DFT results

Crystal, Space group, System, Method, Result
Ba3MgGeN4, "Pnna, No. 52", "(001) facet, outermost layer 3 Ba, subsurface 2 N", r2SCAN, surface energy 0.7 J/m²
monoclinic zirconia, "P21/c, No. 14", complex of a Cl-on-O substitution and an Y-on-Zr substitution, HSE06, metastable transition level above valence band (+4/+3) 0.51 eV; metastable transition level below conduction band (+4/+3) 4.69 eV; metastable transition level above valence band (+1/0) 0.57 eV; metastable transition level below conduction band (+1/0) 4.64 eV